Calculated properties

| Formula | Symmetry | Method | Result |
|---|---|---|---|
| triclinic Br₂PdTe | P1̄ | r²SCAN+rVV10 | Br 4p electron count per atom (filled states) 5.3; VBM-referenced center of mass of the occupied Br 4p partial DOS -2.55 eV |
| rhombohedral BaF₂Sr | R3̄m | DFT-r2SCAN | Ba 5p electron count per atom (filled states) 6.0; Ba 5p-band center vs. EF (occupied states) -14.74 eV; F 2p electron count per atom (filled states) 5.7; F 2p-band center vs. EF (occupied states) -7.20 eV |
| TiNbMoZn | P4mm | DFT-r2SCAN | Ti 3d electron count per atom (filled states) 3.0; Ti 3d-band center vs. EF (occupied states) -1.52 eV; Nb 4d electron count per atom (filled states) 4.4; Nb 4d-band center vs. EF (occupied states) -2.05 eV; Mo 4d electron count per atom (filled states) 5.4; Mo 4d-band center vs. EF (occupied states) -1.98 eV |
| trigonal Cu₂GaO₄Sc | P3̄m1 | DFT-r2SCAN | Ga 4p electron count per atom (filled states) 0.8; VBM-referenced center of mass of the occupied Ga 4p partial DOS -5.37 eV; O 2p electron count per atom (filled states) 5.0; VBM-referenced center of mass of the occupied O 2p partial DOS -4.53 eV |